| Formula | Symmetry | Theory | Bulk modulus [GPa] |
|---|---|---|---|
| RhSbS4 | C2/m | r2SCAN+rVV10 | 44 |
| C2H5N3NaO4PS | No. 2 | r2SCAN+rVV10 | 24 |
| Hf4AlC3 | No. 194 | r2SCAN | 178 |
| Y2Cu4AlSi3 | P-4m2 | r2SCAN | 120 |
| potassium europium double molybdate (KEuMo2O8) | No. 2 | r2SCAN | 52 |
| Sr5OS4 | I4 | r2SCAN+rVV10 | 55 |
| chromium antimonate (CrSbO4) | No. 65 | r2SCAN+U | 222 |
| CoReO4 | No. 65 | r2SCAN+U | 181 |